Simulation summary

La2ZnAl7 (P-4m2) was studied in r2SCAN, where its average imaginary part of the interband relative permittivity (800–2500 nm) equals 40.

Mg$_{2}$Al$_{3}$ (R-3m) was studied in r2SCAN, where its Al 3p orbital occupancy per atom equals 2.2 and its centre of gravity of the occupied Al 3p states with respect to the Fermi energy equals -3.95 eV.

Within r²SCAN+U, Ni$_{2}$(SeO$_{3}$)F$_{2}$ (Pnma) is found to have a m$_{e}$* of 1.90 m_0.

Ra4Mn3CmO12 (R-3m) was studied in r²SCAN+U, where its magnitude of the Mn spin magnetic moment with spin-orbit coupling equals 2.61 μ_B, its absolute local spin moment on curium including SOC equals 5.45 μ_B and its net spin magnetisation including spin-orbit coupling equals 8.81 μB per formula unit.

CrCoB$_{3}$ (Cmcm) was studied in r2SCAN, where its net magnetic moment μ equals 0.00 μB/atom.

Within r2SCAN, bismuth scandium oxide (R-3) is found to have a ΔE$_{f}$ of -2.48 eV/atom.

Within r²SCAN+rVV10, Tl4HgBr6 (P4/mnc) is found to have a bulk modulus of 22 GPa.

Within r²SCAN+U+rVV10, CdI2-type VI2 (P-3m1) is found to have an average net Bader charge per V atom of 1.22 e and an average net Bader charge per I atom of -0.61 e.

Zr2NiGa3 (Cm) was studied in r2SCAN, where its ε$_{2}$ at 3 eV excluding the intraband (Drude) term equals 15 and its ε$_{2}$ at 5 eV excluding the intraband (Drude) term equals 12.

Sc$_{2}$MgTi (P4/mmm) was studied in r2SCAN, where its V$_{zz}$(Sc) equals -0.19 ×10²¹ V/m², its electric field gradient asymmetry η at the scandium nucleus equals 0.00, its Sc NQCC (absolute value) equals 1.01 MHz, its highest ν$_{NQR}$(Sc) equals 0.217 MHz, its V$_{zz}$(Mg) equals -0.42 ×10²¹ V/m² and its electric field gradient asymmetry η at the magnesium nucleus equals 0.00.

Within HSE06, CsBC$_{4}$N$_{4}$ (I4$_{1}$/a) is found to have a calculated band-gap energy of 7.92 eV.

Na$_{2}$AgTcF$_{8}$ (Cmmm) was studied in r2SCAN, where its hull distance equals 21 meV/atom, its crystal binding energy relative to isolated atoms equals 3.94 eV/atom and its volumetric mass density equals 3.92 g/cm³.

Sc$_{2}$MoAl$_{3}$ (R-3m) was studied in r2SCAN, where its G equals 76.6 GPa, its Young's modulus equals 188 GPa, its Poisson's coefficient ν equals 0.22, its volumetric mass density equals 4.08 g/cm³, its modulus of hydrostatic compression equals 112 GPa and its universal anisotropy index A^U equals 0.19.

Within r²SCAN+U, LaCrF$_{7}$ (P2$_{1}$/c) is found to have an effective density of states at the valence band edge at 300 K of 1.2e+21 cm⁻³, an energy separation to the next valence band of the same spin of 0.00 eV and a separation of the valence-band edges of the two spin channels of 1.31 eV.

Within r2SCAN, RbK2CoH6 (Fm-3m) is found to have an electron DOS mass m$_{de}$ of 1.5 m_0, a 300 K effective density of conduction-band states N$_{C}$ of 4.5e+19 cm⁻³, an energy difference between the first and second conduction bands of 0.68 eV and a VB1–VB2 splitting of 0.00 eV.

Within r2SCAN, Pt2InGa3 (Pmc21) is found to have a nearest-neighbour bond length d(Pt–Ga) of 2.52 Å and a nearest-neighbour bond length d(Pt–In) of 2.78 Å.

PuSrNa2Se4 (P2/m) was studied in r²SCAN+rVV10, where its magnitude of the Pu spin magnetic moment with spin-orbit coupling equals 3.99 μ_B.

Within r²SCAN+rVV10, ordered LaTe$_{0.5}$S$_{0.5}$ (R-3m) is found to have a La-5d N(E$_{F}$) per eV per La atom of 0.44, a La-4f N(E$_{F}$) per eV per La atom of 0.098, a Te-5s N(E$_{F}$) per eV per Te atom of 0.002, a Te-5p N(E$_{F}$) per eV per Te atom of 0.043 and a S-3p N(E$_{F}$) per eV per S atom of 0.024.

Cs$_{2}$KMn$_{3}$Cl$_{9}$ (R3m) was studied in r²SCAN+U+rVV10, where its net magnetic moment μ equals 0.00 μB/atom.

Within r²SCAN+rVV10, C15H8BrNS2 (P-1) is found to have a band gap pressure coefficient of -102 meV/GPa, a calculated band-gap deformation potential dE_g/d ln V of 1.13 eV, a calculated dE_g^dir/d ln V of 1.14 eV and a modulus of hydrostatic compression of 11.1 GPa.

Within r2SCAN, Ca$_{2}$Ni$_{3}$GaSi$_{4}$ (P-4m2) is found to have a Si 3p orbital occupancy per atom of 3.2 and a centre of gravity of the occupied Si 3p states with respect to the Fermi energy of -3.43 eV.

Within r2SCAN, Rh$_{3}$IrGa$_{4}$ (P4/mmm) is found to have a bulk modulus of 219 GPa.

Within r2SCAN, LaYAu2Si2 (P-3m1) is found to have a volume-specific absorption cross-section σ$_{abs}$/V of a small sphere in H₂O (400–700 nm) of 19 μm²/μm³ and a volume-specific absorption cross-section σ$_{abs}$/V of a small sphere in H₂O (700–1350 nm) of 5.5 μm²/μm³.

Within r2SCAN, Li$_{2}$BaZn$_{2}$Si$_{2}$ (R-3m) is found to have a Ba 5p orbital occupancy per atom of 6.0, a centre of gravity of the occupied Ba 5p states with respect to the Fermi energy of -13.68 eV, a Zn 3d orbital occupancy per atom of 10, a centre of gravity of the occupied Zn 3d states with respect to the Fermi energy of -7.42 eV, a Si 3p orbital occupancy per atom of 4.2 and a centre of gravity of the occupied Si 3p states with respect to the Fermi energy of -2.04 eV.